First-principles data

B3LYP run on SnTiSe4O12 [P-1, no. 2] (remark: doubtful: it includes the strain energy of another functional's geometry) finished: mixing energy relative to TiSe2O6 and SnSe2O6 in the P21/c structure = 1.042 meV per atom